DFT (r2SCAN) gives CaHfSi2O7 (C2) a binding energy per atom relative to free atoms (SOC included) of 6.76 eV/atom.

DFT (r2SCAN) gives Ca2PtO4 (Pbam) a binding energy per atom relative to free atoms (SOC included) of 5.18 eV/atom.

DFT (r2SCAN) gives α-Hf2O(PO4)2 (C2/m) a binding energy per atom relative to free atoms (SOC included) of 6.53 eV/atom.

DFT (r2SCAN) predicts that Al2WO6 (P-31m) has a binding energy per atom relative to free atoms (SOC included) of 6.36 eV/atom.